Simulation summary

Q: What does rSCAN give for monoclinic Ba₂YInAg₂S₂Se₄ in C2/m?
A: The mean electron effective mass is 0.24 m_e.

Task: estimate the r2SCAN+SOC result for Rb2ReI6 in Fm-3m (remark: not the ground state).
Answer: mean electron effective mass 1.37 m_e

Task: estimate the DFT-PBEsol result for monoclinic InSbNb₂O₈ in C2.
Answer: mean electron effective mass 0.90 m_e

Q: What does DFT (LDA) give for tetragonal CdZn₄SSe₄ in I4̄m2?
A: The mean electron effective mass is 0.08 m_e.

Task: estimate the HISS result for BaPbTi2O6 in Pmm2.
Answer: mean electron effective mass 0.80 m_e

Task: estimate the DFT-r2SCAN result for monoclinic Cd₂Si₂P₃As in C2.
Answer: mean electron effective mass 0.34 m_e

Q: What does DFT-r2SCAN give for MgCd3SeTe3 in Pm?
A: The mean electron effective mass is 0.13 m_e.

Task: estimate the DFT-PBEsol result for monoclinic Cd₃BPO₇ in Cm.
Answer: mean electron effective mass 0.40 m_e